Computed values

formula & system & theory & remark & Cl-La separation at the saddle point (bond formed in the reaction) [Å] & Si-F separation at the saddle point (bond formed in the reaction) [Å] & interatomic Si-Cl distance in the activated complex (bond cleaved by the reaction) [Å] & r‡(F-La), shorter of two cleaved bonds [Å] & F-La distance at the transition state, a bond that the reaction breaks, longer of two [Å] & lower bound on the imaginary frequency of the first-order saddle point [cm⁻¹] \\
\hline
LaF$_{3}$(0001) surface & ligand transfer F* + SiHCl3 → Cl* + SiHFCl2, which hands Cl to a top La atom (originally bonded to 9 F), 1.33 nm² supercell & r2SCAN+rVV10 & other bonds change too & 2.87 & 1.64 & 2.47 & 2.60 & 3.17 & 40 \\